Simulation summary

trigonal GaIn2PAs2 (space group P3m1, no. 156) | SevenNet-0 (machine-learned potential) | elastic tensor component C44: 18.32 GPa | ν (Hill average): 0.311 | HV (empirical estimate): 3.254 GPa | vL (polycrystal): 3.965 km/s | polycrystalline transverse sound velocity: 2.076 km/s | Debye temperature (elastic): 231.7 K
tetragonal Al3CoTi2 (space group P4mm, no. 99) | MACE-MPA-0 (machine-learned potential) | average volume per atom: 15 Å3/atom
ZrSn3S4Se4 (space group P3m1), Bi substituting for S (site 1 of 4), 1 in 12 | HSE06 | computed occupied-unoccupied gap: 0.000 eV
NiHfSi, film, in (110) orientation,, about 10 Å thick, orientation given in the ordered crystal's axes, with vanadium in place of the outermost hafnium | PBE | computed VBM–CBM gap: 0.0 eV